- B substituting for Si at the coincidence interface of Si-terminated CoSi2(111) with Ti(0001), substituting on the most open Si site, one solute atom per 0.86 nm², matched at 7:12 surface cells, rotated by 10.9°, Ti strained by -2.2% and -2.2%: r2SCAN (remark: not checked against measurements; an idealized interface, with no sites tried inside the Ti; the partner has distorted; may depend strongly on the coverage; the host has moments that may be an artifact; the interface was relaxed in a higher electronic state) bulk-to-segregation-site energy difference for the solute, substitutional in bulk CoSi2 as reference (negative = exothermic segregation) -0.28 eV
- Mn substituting for Si at the Σ9 (221)[1-10] symmetric tilt grain boundary in fluorite CoSi2, one segregated atom for every 1.27 nm² of boundary: PBEsol (remark: not checked against measurements; the solute relaxes over 1 Å off that site) solute segregation energy to the energetically preferred site from a substitutional site in bulk CoSi2 (negative if bound) -1.15 eV